Calculated properties

DD-RSH-CAM run on KInCl3 (space group R3, rhombohedral) finished: calculated maximum gap around the Fermi energy = 4.548 eV, calculated gap between the highest occupied and lowest unoccupied levels = 4.548 eV
DFT (LDA) run on CaCu4P2 (space group R-3m, rhombohedral), Cu-site Pb (6-fold site), on 1 of 16 sublattice sites finished: electronic density of states near the Fermi level (within about 0.4 eV) = 0.188 states/eV per atom
BEEF-vdW run on HfAgGe2 (space group P4/nmm, tetragonal), Ge-site Si (next to 4 Ge and 4 Hf), on 1 of 16 sublattice sites finished: electronic density of states near the Fermi level (within about 0.4 eV) = 0.403 states/eV per atom
PET-OMat-S (machine-learned potential) run on GaAlSb2 (space group Pmn2_1, orthorhombic) (remark: without LO-TO splitting) finished: highest optical phonon frequency at Γ = 302 cm^-1
DFT-HSE06 run on Ru4TaNb3C6 (space group P1, triclinic) finished: volume per atom = 11.7 Å³ per atom
MACE-MPA-0 (machine-learned potential) run on Ge5Si5C2 (space group P3m1, trigonal), neutral Si vacancy (next to 4 Si), 36-atom cell, μ_i = μ_i(pure element) finished: energy of formation = 1.32 eV
sX-LDA run on K4AgCl5 (space group I4, tetragonal), (110) surface, 13.5 Å thick film (remark: doubtful: it includes the strain energy of another functional's geometry) finished: surface energy γ = 0.27 J/m2
DFT-r2SCAN run on MgHg2Te3 (space group Imm2, orthorhombic), Mg-site Zn, on 1 of 5 sublattice sites finished: substitution energy = 0.98 eV